{"formula": "ScGeO", "sg": "P4/nmm, no. 129", "xc": "DFT-r2SCAN", "small-sphere absorption in water over the 400–700 nm range [μm²/μm³]": 12, "small-sphere absorption in water over the 700–1350 nm range [μm²/μm³]": 4.0}